Calculated properties

compound; space group; case; functional; remark; result
indium zinc oxide (amorphous, 1 In per 5 Zn); -; O atom (neighbours Zn at 2.04 Å (which has 4 O), Zn at 2.06 Å (4 O), Zn at 2.07 Å (4 O), In at 2.36 Å (6 O), In at 2.52 Å (6 O)), sample 5, generated by quenching, no defect introduced, smeared by 1 eV, energy axis anchored to the peak position measured for ZnO; LAK with a full core hole on r2SCAN geometries; "such values missed their lab check; a learned potential made the glass"; "oxygen K-edge XAS onset (0.25 Mb cross-section threshold) 531.66 eV; normalized first moment of the O K-edge XAS spectrum over 528–548 eV 538.02 eV; O K-edge XANES peak energy (peak 1 of 2) 533.3 eV; photon energy of O K-edge absorption peak 2 of 2 537.4 eV"
gaseous ZnCl(NSi2H6); -; name: chloro(disilylamido)zinc; G0W0@ωB97X-D3(BJ)//ωB97X-D3(BJ); not checked against measurements; "binding energy of occupied level 2, counted from the highest, with levels of like energy grouped 11.7 eV; binding energy of occupied level 3, counted from the highest, with levels of like energy grouped 11.8 eV; binding energy of occupied level 4, counted from the highest, with levels of like energy grouped 11.9 eV; binding energy of occupied level 5, counted from the highest, with levels of like energy grouped 12.4 eV; binding energy of occupied level 6, counted from the highest, with levels of like energy grouped 12.6 eV; binding energy of occupied level 7, counted from the highest, with levels of like energy grouped 13.2 eV"
indium gallium oxide (amorphous, 1 In per 5 Ga); -; "H atom (neighbours Ga at 1.65 Å (which has 4 O), In at 2.01 Å (5 O); nearest O at 2.65 and 2.75 Å) at an O vacancy holding one H (charge +1; as H on metal; the missing O was bonded to 1 In and 2 Ga; nearest metals Ga at 2.0 Å, In at 2.1 Å, Ga at 3.0 Å, Ga at 3.1 Å and Ga at 3.6 Å)"; r2SCAN meta-GGA; "such values missed their lab check, which had only other elements; a learned potential made the glass"; "²H quadrupolar coupling constant (C_Q) 0.057 MHz; EFG tensor asymmetry 0.46"
β-gallium sesquioxide; -; Be_Ga-Mg_Ga, charge -1, spin 1/2, on the Ga site with 4 O at a mean 1.84 Å and the Ga site with 6 O at a mean 2.00 Å, about C1 symmetry, nucleus: Ga with 4 O at 1.81 to 1.91 Å, 1.91 Å from the atom with the most spin; HSE06 hybrid DFT; the isotropic part lacks core polarization; "⁶⁹Ga principal hyperfine coupling constant (smallest in magnitude) -77.9 MHz; middle principal value of A(⁶⁹Ga) by magnitude -80.5 MHz; largest-magnitude principal value of the ⁶⁹Ga hyperfine tensor -83.3 MHz"
clean m-HfO2(-111); -; etch step Cl2(g) → Cl (on 1 Hf and 1 O) + Cl (on 1 Hf), with the surface's Hf-O parted (Cl2 breaking its Cl-Cl bond), 1.31 nm² surface cell; r2SCAN+rVV10; "not checked against measurements; a higher saddle may lie on the way; the saddle covers only a later part of the step"; "E_a from the adsorbed state 0.16 eV; E_TS − E_separated reactants -0.61 eV"
InGaZnO4 (indium gallium zinc oxide); P2/m; Rh_Ga center, Ga and Zn ordered in rows, charge -1, spin 1/2, about Cs symmetry, nucleus: Ga with 5 O at 1.92 to 1.98 Å, 3.1 Å from the atom with the most spin; HSE06 hybrid DFT; the isotropic part lacks core polarization; "isotropic hf interaction constant a of ⁶⁹Ga -13.0 MHz; dipolar hyperfine coupling T(⁶⁹Ga) (A∥ = A_iso + 2T) 0.41 MHz"
bare monoclinic WO3(001); -; etch step CF4(g) → CF3 (on 1 O) + F (on 1 W) (CF4 breaking its C-F bond), 1.08 nm² cell; r2SCAN+rVV10; "not checked against measurements; a lower path may exist"; "E_a from the adsorbed state 2.53 eV; E_TS − E_separated reactants 2.12 eV; reverse activation energy from an intermediate 2.76 eV; highest overall barrier between any state and a later state on the energy profile 2.53 eV"
amorphous TiSi2O6; -; one NH3 molecule, at one cell's bottleneck, in a ring of 1 Ti, 7 Si and 8 O atoms, centred 1.71 Å from the nearest atom of the undisturbed glass, closest contact H to O 1.98 Å, at the transition state; r2SCAN+rVV10; "a learned potential made the glass; a lower path may be missing"; "highest harmonic normal-mode frequency of the gas species with the glass network fixed 3680 cm⁻¹; harmonic wavenumber ν̃ of the 2nd highest guest mode in a rigid glass matrix 3620 cm⁻¹; guest harm. vib. freq. (3rd highest, glass fixed) 3480 cm⁻¹; guest harm. vib. freq. (4th highest, glass fixed) 1640 cm⁻¹; guest harm. vib. freq. (5th highest, glass fixed) 1630 cm⁻¹; guest harm. vib. freq. (6th highest, glass fixed) 1120 cm⁻¹"
AlN (aluminium nitride); -; Ca_Al-S_N, charge +1, spin 1/2, about Cs symmetry, nucleus: Al with 4 N at 1.87 to 1.90 Å, 4.51 Å from the atom with the most spin, mean of 2 alike; r2SCAN on HSE06 geometries; -; "quadrupole coupling constant C_Q(²⁷Al) -2.91 MHz; spin density integrated over the atom's Voronoi cell 0.005 electrons"
a-In–Ga–Zn–O with cation ratio In:Ga:Zn = 10:1:1; -; "O atom (neighbours In at 2.11 Å (which has 5 O), In at 2.20 Å (5 O), In at 2.21 Å (5 O), In at 2.30 Å (4 O); 2.7 Å from the defect) at an O vacancy (charge 0; the missing O was bonded to 4 In; nearest metals In at 1.5 Å, In at 1.9 Å, In at 2.4 Å, In at 2.6 Å and In at 3.7 Å)"; LAK on r2SCAN geometries; "such values missed their lab check; a learned potential made the glass; includes a lasting rearrangement of the glass"; "oxygen-17 quadrupolar coupling C_Q 3.03 MHz; EFG tensor asymmetry 0.62"
*CH3C(O)2CHC(CH)O → *CH3C(O)2CHC(C)O + *H over Rh(100); -; -; rev-vdW-DF2; this method missed its lab check; E_a from the adsorbed reactant 0.69 eV
polar Pca2₁ ZrO2 containing Be on 3.12% of cation sites together with compensating O-site vacancies on 1.56% of O sites; -; (001) film, 0% biaxial strain, Zr31BeO63 SQS cell, homogeneous polarization switching via the tetragonal phase; DFT-LDA; "the same calculation in r2SCAN+rVV10 missed its lab check; real films switch at far lower fields"; "intrinsic E_c from the steepest slope of the path (forward) 7.4 MV/cm; E_c,int from the path's maximum slope, backward direction 14.7 MV/cm"
2-atom Mg cluster supported on α-cristobalite SiO2(101) with a single-silanol density of 4.9 nm⁻²; -; lowest total energy among the structures sampled, no cluster-surface reaction; r2SCAN+rVV10; this method missed its lab check; "binding energy per atom relative to isolated adatoms (positive = bound) 0.10 eV; E_(N−1) + E_1 − E_N (adsorbed clusters and isolated adatom) 0.20 eV; E/atom above the bulk metal 1.52 eV; energy released per atom on forming the adsorbed cluster from free gas-phase atoms (positive if exothermic) 0.29 eV"
Si0.5Ge0.5 grown pseudomorphically on Si(001); -; "Ge atom (bonded to 3 Si at 2.40 to 2.66 Å and 1 Ge at 2.45 Å; 2.1 Å from the defect's centre; 6.6 Å into the Si0.5Ge0.5 from the interface) at a Ge vacancy (charge -2; 7.8 Å into the Si0.5Ge0.5 from the interface) in a stack"; PBEsol ΔSCF on HSE06 geometries; "atoms' shifts narrowly missed their lab check; one small model of the interface"; "Ge 2p XPS chemical shift relative to the average binding energy inside defect-free Si0.5Ge0.5 -0.76 eV; initial-state (IS) core-level shift ΔE_IS of Ge 2p, with the mean binding energy inside the defect-free Si0.5Ge0.5 taken as zero -0.67 eV; Ge 2p final-state shift vs. the average peak position in the interior of the pristine Si0.5Ge0.5 -0.09 eV"
initially bare Ir(100), after adsorbing 0.9 O per nm²; -; removal of one surface atom as Ir(g), 1.18 nm² cell; r2SCAN+rVV10; "not checked against measurements; an upper bound"; ΔE_rem (minimum over sites found, any ligands supplied by the surface) 8.76 eV
alpha-Al2O3; R-3c; Zn on Al's site next to Zr on Al's site, in its lowest form at each charge; HSEsol; not checked against measurements; "relaxation volume for q = -1, E_F at the VBM 17.2 Å3; V_rel (q = -1, E_F = CBM) 9.2 Å3"